First-principles data

| Formula | Symmetry | Case | Method | Remark | Result |
|---|---|---|---|---|---|
| bare Si0.5Ge0.5(100), with buckled dimers (p(2×2)) | - | Cl atom (bonded to Al, and to Si of the surface) of intact adsorbed AlMe2Cl, coverage 0.82 per nm² | r²SCAN ΔSCF on r²SCAN+rVV10 geometries | not checked against measurements; one random arrangement of the alloy; at best metastable, as a reacted form is lower | ΔEB(Cl 2p3/2) relative to gaseous Me2AlCl, Cl bonded to Al -0.87 eV; initial-state part of the Cl 2p3/2 shift (relative to Cl bonded to Al in gaseous AlMe2Cl) 1.58 eV; final-state (screening) part of the Cl 2p3/2 shift (relative to Cl bonded to Al in gaseous AlMe2Cl) -2.45 eV |
| amorphous oxide of In and Zn in the atomic ratio 2:1 | - | O atom (bonded to 2 In and 2 Zn; 3.27 Å from the defect) at an O vacancy (charge 0; the missing O was bonded to 3 In; nearest metals In at 1.6 Å, In at 2.0 Å, In at 2.4 Å, Zn at 3.1 Å and In at 3.5 Å) | DFT (r2SCAN) | not checked against measurements; a learned potential made the glass; with the core hole its sign may differ | ΔEB(O 1s, initial state) with respect to the pristine-film O average 0.33 eV; change in the atom's initial-state O 1s binding energy on introducing the defect 0.13 eV |
| amorphous In-Zn oxide (In:Zn = 1:3) | - | Zn atom (bonded to 3 O; to 4 O without the defect; 2.13 Å from the defect) at an O vacancy with one H 4.1 Å away (charge -1; as H on metal; the missing O was bonded to 1 In and 3 Zn; the metals nearest to the vacant site are In at 1.4 Å, Zn at 1.8 Å, Zn at 2.1 Å, Zn at 2.7 Å and Zn at 3.3 Å) | HSE06 on r²SCAN geometries | such values missed their lab check; a learned potential made the glass; it may ionize in a larger cell; metals trap two of the electrons, and in HSE06 such forms are almost never as stable as charge +1 | electric quadrupole interaction constant C_Q(⁶⁷Zn) 28.0 MHz |
| vanadium metal | Im-3m, no. 229 | B hopping between interstitial positions, exposed to B2H6 and H2 at 1 bar each, extrapolated from infinite dilution, ignoring compound formation | r²SCAN+rVV10 + harmonic transition-state theory on rescaled r²SCAN geometries and vibrations | the same calculation in r2SCAN missed its lab check on diffusivities; run without spin, though r2SCAN would give the crystal moments; beyond the dilute limit, so only a formal value | log₁₀[Φ/(atoms m⁻¹ s⁻¹)] at 100 °C 22.4; log₁₀[Φ/(atoms m⁻¹ s⁻¹)] at 400 °C 25.1; log₁₀[Φ/(atoms m⁻¹ s⁻¹)] at 800 °C 26.5 |
| monoclinic ZrO2 | P21/c | Ta on Zr's site next to a vacancy of O, charge +1, on the O site with 4 Zr at 2.15 to 2.27 Å, atom: Ta with 6 O at 1.94 to 2.24 Å, part of the defect | PBEsol ΔSCF on r²SCAN geometries | such values missed their lab check, which had only other elements; the frozen core may make Ta's shifts 10 to 20% too large | Ta 4f BE shift referenced to the tantalum-on-zirconium defect with charge +1 -0.93 eV |
| an O vacancy with added N near the interface of amorphous HfO2 on amorphous SiO2 | - | 2.0 Å into the amorphous HfO2 from interface 1 | hybrid DFT (HSE06) | one site in one model; this method missed its lab check | +2/-1 CTL referenced to the VBM of amorphous HfO2 1.51 eV |
| amorphous indium gallium zinc oxide with an atomic ratio of In:Ga:Zn = 2:3:1 | - | Ga atom (bonded to 4 O; 3.88 Å from the defect) at an O vacancy with one H 2.6 Å away (charge -1; as H on metal; the missing O was bonded to 3 In; the metals nearest to the vacant site are In at 1.5 Å, In at 2.0 Å, In at 2.3 Å, Ga at 3.1 Å and Zn at 3.2 Å) | HSE06 on r²SCAN geometries | such values missed their lab check; a learned potential made the glass; metals trap two of the electrons, and in HSE06 such forms are almost never as stable as charge +1 | NQCC C_Q for Ga-71 16.9 MHz |
| baddeleyite-type hafnium(IV) oxide | - | Zr substituting for Hf paired with W substituting for Hf, charge +1, spin 1/2, about C1 symmetry, nucleus: Zr with 7 O at 2.04 to 2.29 Å, part of the defect, 3.45 Å from the atom with the most spin | hybrid DFT (HSE06) | hardly checked against measurements for such a metal; the isotropic part is numerically unsure by about 3 MHz; the isotropic part lacks core polarization | isotropic hyperfine parameter a for zirconium-91 -1.57 MHz |
| the gas-phase ligand exchange Ru(CH3)Cp(CO)2 + AlCl3 → RuCpCl(CO)2 + Al(CH3)Cl2 | - | - | ωB97X-D3(BJ) | - | activation entropy at 298 K and 1 bar relative to the separated reactants on the singlet surface -174.3 J/(mol K); change in zero-point energy on going from the free reactants to the singlet transition state -1.4 kJ/mol |
| (101) surface of α-cristobalite SiO2 bearing 2.4 trimethylsiloxy and 2.4 OH groups per square nanometer | - | O atom (in a molecule with no bond to the surface; bonded to C; accepting an H bond from O) of intact adsorbed tBuCOOH, adsorbed at an areal density of 0.61/nm² | PBEsol ΔSCF on r²SCAN+rVV10 geometries | its lab check passed, but had no case like this; one of several forms of this termination; at best metastable, as a reacted form is lower | EB(O 1s) (adsorbate-free surface E_vac = 0, calibrated to one experimental line) 536.96 eV; O 1s relative binding energy (substrate line set to zero) -0.26 eV |
| Al-doped SrZrO3 perovskite with 1 Al on Zr sites and 1 interstitial hydrogen per 8 f.u. | - | stress-free P1 cell, most stable ordering found, pseudocubic frame with a ≤ b ≤ c | r²SCAN+rVV10 | not checked against measurements | unit cell parameter a 4.034 Å; lattice parameter b 4.072 Å; unit-cell edge length c 4.097 Å; cell volume per formula unit 67.29 Å^3; ⟨B–X–B⟩ angle (B = octahedral cation, X = bridging anion) 159.5 deg; maximum deviation of the cell angles from 90° 0.1 deg |
| AlS/HfS2 bilayer with AlS in the GaSe structure on top, antiparallel, AbC BaaB stacking | - | atomic planes listed from the bottom, A/B/C for anions, layers strained to share one in-plane unit cell | rev-vdW-DF2 with spin-orbit coupling | not checked against measurements | vacuum-aligned VBM (upper-side vacuum as zero, at 0.30 of the Γ-to-K path) -6.303 eV; share of the VBM partial charge density in layer 1 from the bottom 14 %; share of the VBM partial charge density in layer 2 from the bottom 86 %; conduction band minimum at M relative to the top vacuum level -5.380 eV; CBM weight on layer 1 from the bottom 100 %; CBM weight on layer 2 from the bottom 0.00 % |
| gallium monoarsenide | - | W interstitial, charge +1, spin 1/2, about C3v symmetry, nucleus: Ga with 4 As at 2.44 to 2.48 Å, 4.68 Å from the atom with the most spin, mean of 6 alike | hybrid DFT (HSE06) | the isotropic part lacks core polarization | gallium-69 hyperfine parameter along the principal axis of weakest coupling -12.4 MHz; intermediate-magnitude principal value of the ⁶⁹Ga hyperfine tensor -12.6 MHz; principal value of A(⁶⁹Ga) with the greatest magnitude -14.3 MHz |
| hexagonal La2O3 | P-3m1 | Ge on La's site next to Ge on La's site, charge +1, spin 1/2, about C1 symmetry, nucleus: O with 5 La at 2.42 to 2.82 Å, 3.31 Å from the atom with the most spin, mean of 2 alike | r²SCAN on HSE06 geometries | this charge is never the stable one; in a test radical the isotropic part was over 25% off the all-electron value | ¹⁷O Fermi contact term -11.7 MHz; anisotropic ¹⁷O hyperfine coupling constant b (A∥ = a + 2b) -4.20 MHz |
| gas-phase dissociative electron attachment e⁻ + MnCp(CO)(SMe2) → Mn(CO)(SMe2) + Cp⁻ | - | - | r²SCAN-D4//ωB97X-D3(BJ) | not checked against measurements | thermochemical threshold at 0 K 2.00 eV |
| beta-trisilicon tetranitride | P6_3/m, no. 176 | N vacancy paired with B substituting for Si, N site with 3 Si ligands, mean bond length 1.73 Å, net spin moment 1 μB when the charge is -1 and 0 μB when it is -2 | HSE06 + one-dimensional multiphonon theory | one charge is never the lowest (negative U); the pair isn't bound at some charges; one vibration describes it poorly; such values missed their lab check badly, and real capture can be far faster | direct NMP electron capture cross section, 300 K, charge state -1 5.7e-23 cm²; direct NMP electron capture cross section, 450 K, charge state -1 8.3e-21 cm²; electron capture coefficient Cn at 300 K by direct multiphonon capture, initial charge state -1 7.9e-16 cm³/s; thermal activation energy of σn near 300 K, electron capture at q = -1 0.35 eV |